Calculated properties

When the (100) face of Na2SrCoO4 [I-4, #82] (14.2 Å thick film) is calculated with r²SCAN, the surface energy γ is 0.8 J m⁻².
We ran GGA-PBEsol on a neutral Nb interstitial in Y2Nb2C3 [P-1] (35-atom cell) and found that its near-Fermi-level density of states (DOS, window half-width ≈ 0.4 eV) is 0.473 states/eV per atom.
We ran PBEsol+D3(BJ) on a neutral Ga vacancy (site 6 of 6) in InGa6P7 [R3m] (42-atom cell) (remark: doubtful: the moment doesn't fit the electron count, so bands are partly filled on this k-mesh) and found that its total magnetic moment per cell is 0.835 μ_B and its max. atomic spin moment ms is 0.106 μ_B.
We ran GGA-PBEsol on a neutral calcium vacancy defect in CaB12Sn [Fm-3m, #225] (56-atom supercell, referenced to the pure elements) and found that its formation enthalpy is 5.2 eV.